HSE06 on r2SCAN+rVV10 geometries predicts that a free-standing (101) slab of polar orthorhombic (Pca21) Hf0.5Zr0.5O2 with 4 cation layers (clean slab, c as the polar axis, Hf layers alternating with Zr layers) (remark: this method missed its lab check; the k-mesh can miss a band edge) has a depth of the bulk valence band maximum below the vacuum level of the positive polar face of 6.59 eV and an ionisation potential from the bulk valence band maximum at the negatively polarised face of 7.60 eV.

HSE06 on r2SCAN+rVV10 geometries gives a slab model of the tetragonal HfO2 (110) surface (P42/nmc, free-standing, 6 cation layers) (indexed to lattice parameters 3.6, 3.6 and 5.2 Å, clean slab with relaxed in-plane lattice vectors, no symmetry breaking allowed, areas of the bulk-truncated slab) (remark: this method missed its lab check; keeps its phase only while its symmetry is held; the k-mesh can miss a band edge) an ionisation energy I from bulk E_v (mean of top and bottom faces) of 9.15 eV.

one-shot HSE06 on r2SCAN+rVV10 orbitals and geometries predicts that a free-standing (010) slab of polar orthorhombic (Pca21) ZrO2 with 8 cation layers (bulk P along [001], 2 surface oxygen per face per 27 Å² cell replaced, each by 2 fluorine atoms) (remark: not checked against measurements; the k-mesh can miss a band edge) has an IP (average of both sides) of 8.57 eV, a depth of the conduction band minimum below the vacuum level, averaged over both faces of 3.02 eV and a computed band-gap energy (counting any surface states) of 5.55 eV.